borophosphosilicate glass with three B and two P to 14 Si (modelled as Si28B6P4O75), reaction Si-O + H2O → Si-OH + H-O of one molecule with one Si-O bond, at one 1.65 Å bond picked for a low product, with the attacked Si bonded to 4 O, and the leaving O to 1 P and 1 Si at an angle of 137° to the bond by r²SCAN+rVV10 (remark: this method missed its lab check on reaction energies; the glass is a bond-switching model) → ΔG of reaction at 25 °C, 1 bar per gas -0.16 eV, ΔG of reaction at 400 °C, 1 bar per gas 0.46 eV, ΔG of reaction at 900 °C, 1 bar per gas 1.24 eV
isolated neutral Li–As atom pair, lowest-lying electronic state obtained by scalar-relativistic r²SCAN → highest occupied molecular orbital (HOMO) energy at r = 0.35 Å -8.32 eV, highest occupied molecular orbital (HOMO) energy at r = 0.4 Å -8.13 eV, highest occupied molecular orbital (HOMO) energy at r = 0.45 Å -7.86 eV, highest occupied molecular orbital (HOMO) energy at r = 0.5 Å -7.57 eV, highest occupied molecular orbital (HOMO) energy at r = 0.6 Å -7.14 eV, highest occupied molecular orbital (HOMO) energy at r = 0.7 Å -6.86 eV
adsorbed PF on silicon-terminated MoSi₂(101̄1) (hexagonal polymorph) by RPBE//rev-vdW-DF2 (remark: the same calculation in rev-vdW-DF2 missed its lab check) → formation energy w.r.t. HF(g) + PH₃(g) + H₂(g) -0.58 eV
Rh(111) with a single adatom, reaction Rh(HCOO)2* + HCOOH(g) → Rh(HCOO)3* + 0.5 H2(g) at the added Rh atom (originally bonded to 3 Rh), 1.55 nm^2 surface supercell by rev-vdW-DF2//r²SCAN+rVV10 (remark: not checked against measurements; a state may be metastable; its electronic state is in doubt; r2SCAN+rVV10's magnetism here may be an artefact) → reaction energy of the ligand's uptake -0.50 eV
the reaction WO(Cp)* → WO* + (Cp)* on W(110) by harmonic transition-state theory on rev-vdW-DF2 (remark: this method missed its lab check on barriers) → 200 °C forward rate constant, log10(k/s⁻¹) 3.7, 300 °C forward rate constant, log10(k/s⁻¹) 5.2, 400 °C forward rate constant, log10(k/s⁻¹) 6.2, log₁₀(k_−1/s⁻¹), reverse step, per site with θ = 1 for each reacting adsorbate, T = 300 °C 8.3
the gas-phase reaction [Cu(Me-amd)]2 → 2 Cu(Me-amd), Me-amd: N,N'-dimethylacetamidinato by a collision-limit estimate on ωB97M(2)//PBE0-D3(BJ) (remark: not checked against measurements) → log10 of the upper limit to the high-pressure-limit rate constant (s⁻¹) at 200 °C -27.8, log10 of the upper limit to the high-pressure-limit rate constant (s⁻¹) at 300 °C -19.2, log10 of the upper limit to the high-pressure-limit rate constant (s⁻¹) at 400 °C -13.2
AlRu (Pm3̄m), uniaxial tension along [111] superimposed on a constant hydrostatic pressure of 4 GPa, other stress components relaxed, stress and strain relative to the hydrostatic state by r2SCAN meta-GGA (remark: run without spin, though a magnetic state lies lower at the highest stress; past the first instability in r2SCAN) → lowest normal-mode frequency of a small supercell at tensile strain ε = 15% (centre-of-mass translations omitted, negative for an unstable mode) -1.81 THz
gas-phase dissociative electron attachment e⁻ + GaMe2(GeH3) → GaMe(GeH3) + CH3⁻ by CCSD(T)//ωB97X-D3(BJ) (remark: not checked against measurements) → Eth (thermochemical, 0 K) 3.12 eV
polar orthorhombic (Pca21) ZrO2 with N on 3.12% of the anion sites and F on 3.12% of the anion sites, relaxed lattice, Zr₃₂O₆₀N₂F₂ simulation cell by HSE06 hybrid DFT (remark: not checked against measurements) → calculated Eg (counting any defect levels) 5.25 eV
PtF5 (P21/c) by RPBE//rev-vdW-DF2 (remark: not checked against measurements; open d shells are described poorly without a U) → E_f -1.09 eV per atom
first activated complex in the rupture of the Si–O linkage of Si(OSiH₃)₂F-OSiH₃ (cluster representing SiO₂) by H2O with the participation of HF in the aqueous phase, 3 further explicit waters, etchant at 1 mol/L, associative path; at this point: Si-O forms by ωB97M-V/SMD//B3LYP-D4 → Si–O(leaving group) Wiberg bond index 0.69, IAO charge on the central Si atom 1.95 e, IAO atomic charge on the departing O atom -1.00 e, Wiberg index for the partially formed Si-O bond 0.21
CHCHCHCHCHC adsorbed on the Al-terminated (110) surface of γ-TiAl by rev-vdW-DF2 → closest C(ads)–Ti(surf) contact 2.06 angstrom, closest C(ads)–Al(surf) contact 2.09 angstrom, r_max(C–C), adsorbate-internal bonds 1.56 angstrom